{"compound": "Pt3Pb on Ga2AsP(001)", "method": "r2SCAN", "interface energy [J/m²]": -0.25}